Simulation summary

| crystal | case | method | remark | result |
|---|---|---|---|---|
| freestanding (001)-oriented antipolar Pbca Hf0.5Zr0.5O2 thin film with a thickness of 6 cation layers | Miller indices referred to a 10.0 × 5.2 × 5.1 Å cell, alternating Hf and Zr planes, 2 H2O adsorbed per 53 Å² cell on each surface | r²SCAN+rVV10 | not checked against measurements; sensitive to the arrangement of H | absolute difference in E_vac between the top and bottom surfaces 0.00 eV; ionisation energy change ΔIE from the bare film (bulk band-edge reference, two-face average) -0.86 eV |
| a free-standing (100) film of 6 cation layers cut from antipolar orthorhombic (Pbca) HfO2 | indexed on a 10.0 × 5.2 × 5.0 Å cell, with 2 × (O replaced by NH) on each face per 26 Å² cell | HSE06 on r²SCAN+rVV10 geometries | not checked against measurements; sensitive to the arrangement of H | absolute difference in E_vac between the top and bottom surfaces 0.00 eV; ionisation energy change ΔIE from the bare film (bulk band-edge reference, two-face average) -1.71 eV |
| freestanding (100)-oriented antipolar Pbca ZrO2 thin film with a thickness of 6 cation layers | hkl in the 10.1 × 5.3 × 5.1 Å cell setting, 1 HCl/27 Å² adsorbed on each face | LDA on r²SCAN+rVV10 geometries | not checked against measurements; sensitive to the arrangement of H | absolute difference in E_vac between the top and bottom surfaces 0.00 eV |